InGaZnO4 in P2/m, Mn on Ga's site, Ga and Zn ordered in rows, charge +2, spin 1, about Cs symmetry, nucleus: Ga with 5 O at 1.85 to 2.09 Å, 3.35 Å from the atom with the most spin, mean of 2 alike | r2SCAN on HSE06 geometries (remark: the isotropic part lacks core polarization; in a test radical the isotropic part was over 25% off the all-electron value) | gallium-69 contact hyperfine constant 12.5 MHz | axial hyperfine coupling constant b of ⁶⁹Ga (with A∥ = a + 2b) 0.52 MHz
W at the (11-22)[1-100] symmetric tilt grain boundary in hcp Ru, one solute atom per 0.95 nm² | r2SCAN (remark: only its sign was checked against measurements; the host has moments that may be an artifact) | ΔW_sep per solute atom (Rice-Wang), as-cleaved solute site, negative for embrittlement 0.49 eV | ΔW_sep per unit area, no solute redistribution after cleavage 0.08 J m-2
α-cristobalite SiO2(101) with 4.9 single silanols per nm², Al atom (in C2H6AlO; bonded to O and C, and to 2 O of the surface) of the adsorbed product of the step O-AlEt2* + H2O → O-AlEt(OH)* + C2H6 (earlier: AlEt3 monomer binds at O-H and loses Et as C2H6), coverage 0.61 per nm² | HSE06 ΔSCF on r2SCAN+rVV10 geometries (remark: its lab check passed, but had no case like this; its calibration, in a metal, may not carry over; the product may have lower forms) | Al 2p3/2 core ionization energy (relative to the vacuum level of the surface with no adsorbate, calibrated using one experimental peak) 79.51 eV
AlCl3 on bare silicon(111), (2×2) with adatoms and rest atoms, coverage 0.65 × 10¹⁴ cm⁻², molecular state | HSE06-D3//r2SCAN+rVV10 (remark: the same calculation in r2SCAN+rVV10 missed its lab check) | adsorption energy relative to ½ Al2Cl6 -1.44 eV
baddeleyite-type HfO2, complex of N substituting for O and an O vacancy defect (N_O–Vac_O), charge +1, on the O site with 3 Hf at 2.04 to 2.14 Å and the O site with 4 Hf at 2.14 to 2.25 Å, atom: Hf with 5 O at 2.05 to 2.25 Å and 1 N at 2.07 Å, 2.1 Å from the defect | HSE06 ΔSCF on r2SCAN geometries (remark: such values missed their lab check, which had only other elements; the frozen core may make Hf's shifts 10 to 20% too large) | ΔBE(Hf 4f) vs. defect-free bulk -0.18 eV
AlSb in F-43m, Be on Al's site at the intrinsic stacking fault on (111), charge -1 | r2SCAN (VASP) | QTAIM charge of Be in the site adjacent to the fault plane 1.4 e | distance from Be on the site closest to the fault plane to its nearest Sb neighbor 2.502 angstrom | distance of the Be atom from its nominal position when occupying the site nearest the fault plane 0.00 angstrom | net atomic charge of Be from Bader analysis, far from the fault 1.4 e | smallest beryllium–antimony separation well away from the fault 2.499 angstrom | off-site shift Δr(Be) at a site remote from the fault 0.00 angstrom